First-principles data

With SCAN, we obtain for KTiOSe (space group Pmm2) (+1.5% biaxial strain in the (100) plane) a net moment of 0.2 μB per atom. Calculations on L11 NiCu (at 3 GPa) with r²SCAN+rVV10 (remark: doubtful) yield a net moment of 0.1 μB per atom. Calculations on FeNi2Hg3 (space group Fd-3m) with DFT (PBE) yield a net moment of 0.7 μB per atom. Calculations on Zr2CrB2 (space group P4/mbm) with DFT-LDA (remark: not the ground state) yield a net moment of 0.0 μB per atom. Calculations on CuCrO2 (space group C2/m) (+1% biaxial strain in the (001) plane) with HSE06 hybrid DFT yield a net moment of 0.0 μB per atom. With RPBE, we obtain for V3Mn3Sn2 (space group P-6m2) (+1.6% biaxial strain in the (0001) plane) a net moment of 0.0 μB per atom. With DFT-LDA, we obtain for MnFePd3Ni3 (space group P-4m2) (-0.5% uniaxial strain along [110]) a net moment of 1.2 μB per atom. When unstrained CoPt (tetragonal, P4/mmm) is measured, the saturation moment per atom is 1.18 μB (low temperature). With DFT (PBE), we obtain for CoPt (space group Pm-3m) (on the lattice of CoFe) a net moment of 0.7 μB per atom. With r2SCAN meta-GGA, we obtain for Li4RuCo3O8 (space group R-3m) a net moment of 0.1 μB per atom. Calculations on WFe2Al (space group Fm-3m) (on the lattice of NbFe2Al) with AM05 yield a net moment of 0.2 μB per atom. Calculations on TiVO4 (space group I-4m2) (started as I-4m2) with PBEsol+U yield a net moment of 0.2 μB per atom. Calculations on BaMnSe2O7 (space group Ama2) with r2SCAN meta-GGA yield a net moment of 0.0 μB per atom. With DFT (PBEsol), we obtain for PdNi (space group P-6m2) (+2.25% biaxial strain in the (10-10) plane, other dimensions held) a net moment of 0.5 μB per atom. With DFT-LDA, we obtain for RuIr (space group Pm-3m) a net moment of 0.0 μB per atom. With mBJ, we obtain for CdMnSe2 (space group Pm) a net moment of 0.0 μB per atom. With DFT (PBE), we obtain for V7Fe3B8 (space group P6/mmm) a net moment of 0.1 μB per atom. Calculations on CsRbMnCl4 (space group I4mm) (spins ferromagnetic) with r2SCAN meta-GGA yield a net moment of 0.7 μB per atom. Calculations on an ultrathin sheet of MnI2 (+2% uniaxial strain along a shortest lattice vector) with DFT (PBEsol) yield a net moment of 0.0 μB per atom. Calculations on Pb2MnHgO4 (space group P4/mmm) (at 2.5 GPa) with RPBE yield a net moment of 0.0 μB per atom. Calculations on Hf2TiVN4 (space group Cmmm) (+2% biaxial strain in the (001) plane) with DFT-LDA yield a net moment of 0.1 μB per atom. Calculations on KPbVO4 (space group Pnma) with r2SCAN meta-GGA yield a net moment of 0.0 μB per atom. Measurements on Fe (bcc, Im-3m) find a saturation moment per atom of 2.2 μB. Calculations on Fe (space group Im-3m) (spins alternating (110) planes) with DFT-LDA yield a net moment of 0.0 μB per atom. Measurements on Co (Im-3m) find a saturation moment per atom of 1.41 μB (bcc). With DFT (PBE), we obtain for Co (space group Im-3m) a net moment of 1.8 μB per atom. With DFT (PBEsol), we obtain for CoAuCu (space group P3m1) a net moment of 0.0 μB per atom. Calculations on AuCoAs (space group P-62m) (at 5 GPa) with r2SCAN meta-GGA yield a net moment of 0.5 μB per atom. Calculations on MnGeO3 ilmenite (-1.2% uniaxial strain along [0001]) with DFT-LDA yield a net moment of 0.0 μB per atom. With revPBE, we obtain for Hf2WTiO8 (space group Pm) a net moment of 0.1 μB per atom. Calculations on AlCoNi (space group P3m1) with DFT (PBE) yield a net moment of 0.5 μB per atom. Calculations on MnFeNi6 (space group Fm-3m) (-0.75% biaxial strain in the (001) plane) with DFT (PBE) yield a net moment of 1.2 μB per atom. In experiments on Ni (Fm-3m), the saturation moment per atom is 0.606 μB (extrapolated to 0 K). Calculations on gamma-Ni with LAK yield a net moment of 0.8 μB per atom. With rVV10, we obtain for PtNi4 (space group R-3m) a net moment of 0.6 μB per atom. With DFT (PBEsol), we obtain for Fe2NiB (space group I-4) (+1.5% biaxial strain in the (001) plane) a net moment of 1.0 μB per atom.